- I-42m Cu2ZnGeS4(110) on F-43m TiNiSn(110): r2SCAN+rVV10 with HSE06 band edges VBO (Cu₂ZnGeS₄ relative to TiNiSn) -0.498 eV, CBO (Cu₂ZnGeS₄ relative to TiNiSn) 0.568 eV
- Au₂O₃(010) [Fdd2]/InF₃(01-12) [R-3c] heterojunction: r2SCAN+rVV10 with HSE06 band edges VBO (Au₂O₃ relative to InF₃) 3.46 eV, CBO (Au₂O₃ relative to InF₃) -0.482 eV
- ZrO₂(111) [Fm-3m]/SnSe(100) [Pnma] heterojunction: r2SCAN+rVV10 with HSE06 band edges VBO (ZrO₂ relative to SnSe) -3.10 eV, CBO (ZrO₂ relative to SnSe) 0.912 eV
- R3m InSe(0001) on Fd-3m Si(111): r2SCAN+rVV10 with HSE06 band edges VBO (InSe relative to Si) 0.881 eV, CBO (InSe relative to Si) 0.889 eV
- Fm-3m Li2O(111) on Fm-3m Rb2O(111): r2SCAN+rVV10 with HSE06 band edges VBO (Li₂O relative to Rb₂O) -2.04 eV, CBO (Li₂O relative to Rb₂O) 1.88 eV
- 4H SiC(10-10)/BaAgSb(10-10) [P6₃/mmc] heterojunction: r2SCAN+rVV10 with HSE06 band edges VBO (SiC relative to BaAgSb) -2.01 eV, CBO (SiC relative to BaAgSb) 0.777 eV
- In₆S₇(100) [P2₁/m]/GaAs(110) [F-43m] heterojunction: r2SCAN+rVV10 with HSE06 band edges VBO (In₆S₇ relative to GaAs) 0.363 eV, CBO (In₆S₇ relative to GaAs) -0.238 eV
- Pnnm In4Se3(010) on F-43m GaAs(100): r2SCAN+rVV10 with HSE06 band edges VBO (In₄Se₃ relative to GaAs) 0.701 eV, CBO (In₄Se₃ relative to GaAs) 0.0183 eV